DFT results

Task: estimate the r2SCAN on r2SCAN+rVV10 geometries result for an O atom (bonded to 2 H, and to Hf of the surface; donating an H bond to O) of intact adsorbed H2O on bare monoclinic HfO2(-111) (coverage 0.76 per nm²) (remark: at best metastable, as a reacted form is lower).
Answer: net Bader charge of the oxygen atom in the ground state -1.30 e, net Bader charge of the core-ionized oxygen atom, core-hole charge included -0.98 e and change in adsorbate Bader electron population from the ground state to the core-hole state (overestimates electron transfer) 0.25